DFT (r2SCAN) gives Zn3ZrSc2 (#123) a volume of 18.4 Å³ per atom.
DFT (r2SCAN) gives Rh4CoV4 (#139) a volume of 13.2 Å³ per atom.
DFT (r2SCAN) gives Cu3PO4 (#121) a volume of 11.2 Å³ per atom.
DFT (r2SCAN) gives Al7Pd5Y (#44) a volume of 16.1 Å³ per atom.
DFT (r2SCAN) predicts that AlAu2Y6 (#71) has a volume of 27.4 Å³ per atom.
r2SCAN+rVV10 gives C11H15NO2 (P21) a volume of 8.1 Å³ per atom.
DFT (r2SCAN) gives CaMg2WO6 (R3) a volume of 11.5 Å³ per atom.
DFT (r2SCAN) gives Sr2PdPtN2 (Pmmm) a volume of 18.8 Å³ per atom.
DFT (r2SCAN) gives YGdB8 (#65) a volume of 10.2 Å³ per atom.
DFT (r2SCAN) predicts that GaZnZr4 (#124) has a volume of 20.2 Å³ per atom.
DFT (r2SCAN) gives Sn2Pt2La (#11) a volume of 22.8 Å³ per atom.
r2SCAN+U predicts that langasite-type Ba3Co3TeO14P2 has a volume of 14.5 Å³ per atom.